Na3PtIn3O8 (space group C2/m) by r²SCAN => total magnetic moment per atom 0.0 Bohr magnetons per atom
rhombohedral Cr₁₅Ta₁₆TeO₈₈ (space group R3m) by r2SCAN+rVV10 => total magnetic moment per atom 0.0 Bohr magnetons per atom
fluorite-type GdH₂ by r²SCAN => total magnetic moment per atom 0.0 Bohr magnetons per atom
tetragonal Ag₂MgGeO₄ (space group I4̄) by r²SCAN => total magnetic moment per atom 0.0 Bohr magnetons per atom
Hf3Co2Si3 (space group Cmcm) by r²SCAN (remark: the magnetic order is undecided) => total magnetic moment per atom 0.2 Bohr magnetons per atom
Sc2Tc2C3 (space group C2/m) by r²SCAN => total magnetic moment per atom 0.0 Bohr magnetons per atom
CdIn2GeAs4 (space group I-4) by r2SCAN+rVV10 => total magnetic moment per atom 0.0 Bohr magnetons per atom
W24Mo7Sn (space group Fm-3m) by r²SCAN => total magnetic moment per atom 0.0 Bohr magnetons per atom
trigonal Al₃₅SiAs₃₆ (space group P3̄m1) by PBEsol => total magnetic moment per atom 0.0 Bohr magnetons per atom
Ba2CuZn (space group Amm2) by r²SCAN => total magnetic moment per atom 0.1 Bohr magnetons per atom
Hf2Mn12P7 (space group P-6) by r²SCAN (remark: the magnetic order is undecided) => total magnetic moment per atom 0.0 Bohr magnetons per atom
monoclinic Ca₂TaMoO₆ (space group P2₁/c) by r2SCAN+U+rVV10 => total magnetic moment per atom 0.0 Bohr magnetons per atom
monoclinic Ag₈Bi₇OsF₃₂ (space group C2/m) by r2SCAN0 => total magnetic moment per atom 0.0 Bohr magnetons per atom
FeCo6 (space group C2/m) by r²SCAN => total magnetic moment per atom 2.0 Bohr magnetons per atom
rhombohedral Sc₆WO₁₂ (space group R3̄) by r²SCAN => total magnetic moment per atom 0.0 Bohr magnetons per atom
rhombohedral Ca₂Mn₃O₈ (space group R3̄m) by r²SCAN (remark: the magnetic order is undecided) => total magnetic moment per atom 0.7 Bohr magnetons per atom
monoclinic Zn₃₁SnO₁₆S₁₆ (space group C2) by r2SCANh => total magnetic moment per atom 0.0 Bohr magnetons per atom
triclinic Hg₂Mo₂O₇ (space group P1̄) by HSE06 => total magnetic moment per atom 0.0 Bohr magnetons per atom
rhombohedral La₃RhO₆ (space group R3̄) by HSE06 => total magnetic moment per atom 0.0 Bohr magnetons per atom
orthorhombic Mg₄TeSe₂S (space group Pmn2₁) by r²SCAN => total magnetic moment per atom 0.0 Bohr magnetons per atom
hexagonal Na₂Ba₂Te₂O₉ (space group P6₃/mmc) by r²SCAN => total magnetic moment per atom 0.0 Bohr magnetons per atom
rock-salt HfN by PBEsol => total magnetic moment per atom 0.0 Bohr magnetons per atom
tetragonal ErNbSi (space group P4/nmm) by r²SCAN (remark: 4f moments left out) => total magnetic moment per atom 0.2 Bohr magnetons per atom
AuGeTe (space group Pbcn) by r2SCAN+D4 => total magnetic moment per atom 0.0 Bohr magnetons per atom
antiperovskite Ca3PbO (space group Pm-3m) by r²SCAN => total magnetic moment per atom 0.0 Bohr magnetons per atom
rhombohedral Eu₇Er₈NbTe₁₆ (space group R3̄m) by r2SCAN+rVV10 (remark: 4f moments left out; the magnetic order is undecided) => total magnetic moment per atom 0.3 Bohr magnetons per atom
BiFe(BO3)2 (space group R-3) by r2SCAN+U => total magnetic moment per atom 0.0 Bohr magnetons per atom
monoclinic ordered Sc₂Se₀.₅S₂.₅ (space group Cm) by r²SCAN => total magnetic moment per atom 0.0 Bohr magnetons per atom
C14 Laves phase YRe₂ by r2SCAN+rVV10 => total magnetic moment per atom 0.0 Bohr magnetons per atom
NaV4O8 (space group I4/m) by r²SCAN => total magnetic moment per atom 0.4 Bohr magnetons per atom
BaCu2SnSe4 (space group Ama2) by PBEsol => total magnetic moment per atom 0.0 Bohr magnetons per atom
Ti3CBi (space group Pm-3m) by r2SCAN+rVV10 (remark: the magnetic order is undecided) => total magnetic moment per atom 0.5 Bohr magnetons per atom